[vdW-DF-C09] hcp iridium, (0001) surface, 6.7 Å thin film: density of states within about 0.2 eV of the Fermi level = 1.638 states/eV per atom
[DFT (PBE)] tetragonal NbGa3 [I4/mmm, No. 139], (100) surface, 5.7 Å thin film: density of states within about 0.2 eV of the Fermi level = 0.747 states/eV per atom
[DFT (PBE)] Pt2Al3, (10-10) film, about 11 Å thick, with Ti for the outermost Al: density of states within about 0.2 eV of the Fermi level = 0.558 states/eV per atom
[SCC-DFTB (tight binding)] 4H-silver [P6_3/mmc, No. 194], (0001) surface, 7.0 Å thin film: density of states within about 0.2 eV of the Fermi level = 0.376 states/eV per atom
[DFT (LDA)] tetragonal Mo3B2 [P4/mbm, No. 127], (100) surface, 9.0 Å thin film: density of states within about 0.2 eV of the Fermi level = 0.483 states/eV per atom
[DFT (PBE)] cubic LuReNiAl [F-43m, No. 216], (110) surface, 8.9 Å thin film: density of states within about 0.2 eV of the Fermi level = 1.031 states/eV per atom
[DFT (PBEsol)] ScHf3, (0001) film, about 10 Å thick, with Cd for the outermost Hf: density of states within about 0.2 eV of the Fermi level = 0.974 states/eV per atom
[revPBE] AuAg3, (0001)-oriented slab, thickness ~7 Å, Pt replacing the outermost Ag atoms (remark: doubtful): density of states within about 0.2 eV of the Fermi level = 0.785 states/eV per atom